DFT results

Compound & Symmetry & Method & Maximum on-site magnetic moment [Bohr magnetons] & Saturation magnetization [T] & FM stabilisation energy against the most favourable competing order [meV per magnetic atom] \\
\hline
Be$_2$MnO$_3$ & Cc & r²SCAN+U+rVV10 & 4.07 & 0.00 & -38 \\